{"formula": "a-SiO₂ with a surface OH coverage of 4.1 per nm²", "case": "reaction Mo(cht)(CO)3 → Mo(cht)(CO)2* + CO (Mo(cht)(CO)3 = tricarbonyl(cycloheptatriene)molybdenum) at a full inhibitor layer of (dimethylamino)trimethylsilane (bound by SiMe3(NMe2) + H* → SiC3H9* + C2H7N; 2.8 per nm²), less one molecule per cell,, 1.45 nm² cell, gas at 10 Pa", "xc": "transition-state theory on optB88-vdW//r2SCAN+rVV10", "remark": "not checked against measurements; from a constrained structure, not a true saddle; one patch of a glass that a learned potential made; the slab has a lower form; with estimated vibrations", "Arrhenius activation energy of the reaction from the adsorbed state at 250 °C [eV]": 2.00, "log10 of the surface reaction rate constant relative to the adsorbed state, k in s⁻¹, T = 250 °C": -6.5, "log10 of the rate constant of the reverse reaction in s⁻¹ at 250 °C": 6.8, "log10 of the reaction probability at 250 °C": -15.9}
{"formula": "free-standing rutile (P42/mnm) TiO₂(001) slab with 10 cation layers", "case": "bare", "xc": "one-shot HSE06 on r2SCAN+rVV10 orbitals and geometries", "remark": "this method missed its lab check; the k-mesh can miss a band edge", "mean bulk-based ionization potential (IP) of the top and bottom surfaces [eV]": 6.64}
{"formula": "wurtzite AlN(0001) thin film sandwiched between VN(001) electrodes under short-circuit conditions", "case": "8 cation planes thick, rock-salt VN strained to fit the film, abrupt single-domain model, planes counted from the interface that the polarization points away from", "xc": "r2SCAN+rVV10", "remark": "not checked against measurements; the electrode is strained by up to 7.3%; an electrode reconstructed", "LDOS at E_F (cation plane 1) [per eV per cation]": 0.017, "LDOS at E_F (cation plane 2) [per eV per cation]": 0.0012, "LDOS at E_F (cation plane 3) [per eV per cation]": 0.00013, "LDOS at E_F (cation plane 4) [per eV per cation]": 1.6e-05, "LDOS at E_F (cation plane 5) [per eV per cation]": 2.5e-05, "LDOS at E_F (cation plane 6) [per eV per cation]": 0.00026}
{"formula": "β-Si₃N₄(0001) with NH₂ and NH coverages of 6.0 and 6.0 nm⁻²", "case": "band of the rock of NH2 bonded to Si (the higher in wavenumber of 2 such; 4 modes per cell) at the reacting site after the step N-H* + MoF6 → N-MoF5* + HF, 1.5 nm² cell", "xc": "GGA-PBEsol", "remark": "not checked against measurements; the product may have lower forms; rough, from few k-points", "in-plane IR intensity per cell (x + y) [km/mol]": 190}
{"formula": "bare Ru(0001)", "case": "reaction [CH3S]* + HfCp(NMe2)3 → NMe2* + [CH3S]Hf(C5H5)(NMe2)2 (HfCp(NMe2)3 = (cyclopentadienyl)tris(dimethylamido)hafnium) at a full inhibitor layer of methanethiol (bound by MeSH → CH3S* + ½ H2; 6.3 per nm²), 1.57 nm² cell, gas at 10 Pa", "xc": "transition-state theory on rev-vdW-DF2//r2SCAN+rVV10", "remark": "not checked against measurements; from a constrained structure, not a true saddle; the final products' energy is unknown; with estimated vibrations", "log10 of net reaction events per site per second at 150 °C, disregarding competing reactions": -39.4, "log10 of net reaction events per site per second at 250 °C, disregarding competing reactions": -33.2, "log10 of net reaction events per site per second at 350 °C, disregarding competing reactions": -29.0}
{"formula": "C₂H₄ adsorbed on θ-CuAl₂(001) with Al termination", "xc": "RPBE//rev-vdW-DF2", "remark": "the same calculation in rev-vdW-DF2 missed its lab check on binding energies", "adsorption free energy in the harmonic approximation at 200 °C and 10 Pa [eV]": 0.53, "adsorption free energy in the harmonic approximation at 300 °C and 10 Pa [eV]": 0.78, "adsorption free energy in the harmonic approximation at 400 °C and 10 Pa [eV]": 1.03}
{"formula": "a-Al₂O₃ with a surface OH coverage of 7.2 per nm²", "case": "bis(cyclopentadienyl)dihydridomolybdenum adsorbed on a full inhibitor layer of bis(dimethylamino)dimethylsilane (bound by SiMe2(NMe2)2 + H* → SiC4H12N* + C2H7N; 1.8 per nm²), 1.11 nm² cell", "xc": "optB88-vdW//r2SCAN+rVV10", "remark": "not checked against measurements; one patch of a glass that a learned potential made; the slab has a lower form", "adsorption energy for molecular (undissociated) adsorption, negative if favourable [eV]": -0.78}
{"formula": "gas-phase reaction Hf(MeCp)2Me(OMe) + H2O → Hf(MeCp)2Me(OH) + MeOH", "xc": "ωB97M-V//PBE0-D3(BJ)", "remark": "not checked against measurements", "reaction enthalpy at 298 K [kJ/mol]": 9.5, "free energy change ΔG for the reaction at 298 K, 1 bar [kJ/mol]": 5, "free energy change ΔG for the reaction at 500 K, 1 bar [kJ/mol]": 1, "free energy change ΔG for the reaction at 700 K, 1 bar [kJ/mol]": -4}